{"formula": "gaseous As(NHMe)3⁺", "case": "doublet, cation of: tris(methylamino)arsine", "xc": "ωB97X-D3(BJ)", "Hirshfeld partial charge on arsenic [e]": 0.54, "Hirshfeld charge on each methylamido ligand [e]": 0.16, "Hirshfeld ρs(As)": 0.33, "Hirshfeld spin population on each methylamido ligand": 0.22}